At the DFT-PBEsol level, the band of the bend of CH bonded to two C and Hf (the 5th highest in wavenumber of 6 such; 2 modes per cell) at the reacting site before the step O-Hf(C5H5)(NMe2)(OH)* + H2O → O-Hf(C5H5)(OH)2* + HNMe2 (earlier: HfCp(NMe2)3 binds at O-H and loses NMe2 as HNMe2, then H2O replaces the grafted group's NMe2 with OH, releasing HNMe2) on α-cristobalite SiO2(101) with 4.9 single silanols per nm² (1.6 nm² cell) (remark: not checked against measurements) shows a surface-normal component of the infrared intensity per cell of 1.0 km/mol.